* CrSeI in P2_1/m: HSE06 calculated E_gap 1.40 eV
* Y3CuAl3 in P-1, Si on the Al site (Si_Al) (next to 2 Al), 1 in every 12 substituted: PBEsol density of states within about 0.4 eV of the Fermi energy 0.836 states/eV per atom